First-principles data

*SiHCl3 → *SiCl3 + *H over Mo(111) by RPBE//rev-vdW-DF2 (remark: it probably has a faster way to split; the saddle is mainly another motion than the bond's breaking; further bonds break past the saddle) -> saddle-point energy with respect to the gaseous reactant 0.23 eV
reaction Ru(acac)2(CO)2* → Ru(acac)2(CO)* + CO* on Ru(0001) precovered with 5.7 NH per nm², 1.59 nm² cell, acac: acetylacetonate by rev-vdW-DF2 (remark: this method missed its lab check on clean surfaces' barriers; any barrier to entering the layer is left out) -> saddle-point energy with respect to the gaseous reactant -2.07 eV